At the PBEsol on HSE06 geometries level, a pair made of P incorporated on the C sublattice and vanadium incorporated on the Si sublattice in 4H-SiC [P6_3mc, No. 186] (4H polytype, charge +1, spin 1/2, on the quasi-cubic site of C and the quasi-cubic site of Si, about Cs symmetry, nucleus: Si with 3 C at 1.86 to 1.87 Å and 1 P at 2.17 Å, 3.76 Å from the atom with the most spin, mean of 2 alike) (remark: the isotropic part lacks core polarization) shows a ²⁹Si isotropic hf coupling (A_xx + A_yy + A_zz)/3 of -13.0 MHz and an anisotropic ²⁹Si hyperfine constant b (A∥ = a + 2b) of -1.24 MHz.